First-principles data

HSE06@PBE predicts that AlPO4 (I-4) (at 4 GPa) has a calculated minimum vertical band gap of 8.191 eV.